Computed values

When YTiSi2O7 in C2, No. 5 is calculated with r²SCAN+U, the nearest neighbours (Si–O) is 1.62 Å, the nearest neighbours (Ti–O) is 2.01 Å and the nearest neighbours (Y–O) is 2.21 Å.